Formula, Space group, Case, Functional, Remark, Substitution energy [eV]
Y2VPO8, "I-4m2, no. 119", "Sb-for-P substitution (Sb_P), substitution level 1/4", r²SCAN, -, 5.21
La5PdCu2 intermetallic, "Fmmm, no. 69", "Zn-for-Pd substitution (Zn_Pd), substitution level 1/4", r²SCAN, doubtful: it includes the strain energy of another functional's geometry, 1.06
Ta2GaC MAX phase, "P6_3/mmc, no. 194", "vanadium-for-Ta substitution, substitution level 1/16", r2SCAN+rVV10, -, 0.11
Sr3Mg2 intermetallic, "P4/mbm, no. 127", "Ba-for-Sr substitution (Ba_Sr) (4-fold site), substitution level 1/18", PBEsol, -, 0.05
Cu4TiTe4 (copper titanium telluride), "I-42m, no. 121", "Bi-for-Te substitution (Bi_Te), substitution level 1/16", PBEsol, -, 1.55
Sc5Si2Te, Fmmm, "I substituting for Te, 1 in 4", r2SCAN+SOC, doubtful: it includes the strain energy of another functional's geometry, 1.52
SnGe (tin germanide), "P-4m2, no. 115", "P-for-Ge substitution (P_Ge) (next to 2 Ge and 2 Sn), substitution level 1/16", r²SCAN, doubtful, 0.30
RbLi2SbBr6, "R-3, no. 148", "Cd-for-Sb substitution (Cd_Sb), substitution level 1/4", r2SCAN+rVV10, -, -0.02